SrHN in Cmcm, (001) surface, 16.3 Å film
functional: HSE06
electron affinity: 1.06 eV

K1 O3 Ta1(11-20) surface in R-3, t_film = 10.9 Å
functional: PBEsol
electron affinity: 2.11 eV

PbClI in P3m1, sheet, 3 layers
functional: vdW-DF-cx
remark: doubtful
electron affinity: 3.54 eV

Re1 S4 Zr1, Bi_Re in a sheet, 1-in-6 replacement
functional: r2SCAN+SOC
electron affinity: 5.81 eV

Al1 As2 In1(11-20) surface in P3m1, t_film = 16.6 Å
functional: PBEsol
electron affinity: 4.01 eV

Ga8Te3Se5 in Cm, sheet, 2 layers
functional: r2SCAN+rVV10
remark: doubtful
electron affinity: 4.17 eV

Au2 P1 Rb1 Se4(100) surface in I222, t_film = 12.8 Å
functional: LDA
electron affinity: 3.50 eV

Li2 O3 Pb1, slab model of the (010) surface, ≈14 Å thick, Pb → Zr substitution at the outermost Pb sites
functional: vdW-DF-cx
electron affinity: 4.97 eV